elementary step SiH2Cl2* + * → SiHCl2* + H* on Mo(110); harmonic transition-state theory on rev-vdW-DF2 (remark: this method missed its lab check on barriers; it probably has a faster way to split; further bonds break past the saddle); log10 of the forward rate constant in s⁻¹ (200 °C): 13.0; log10 of the forward rate constant in s⁻¹ (300 °C): 13.0; log10 of the forward rate constant in s⁻¹ (400 °C): 13.0; log10 of the backward rate constant in s⁻¹ (300 °C, per site at unit coverages): 10.4; log10 of the reaction probability per collision from the gas (300 °C): 0.0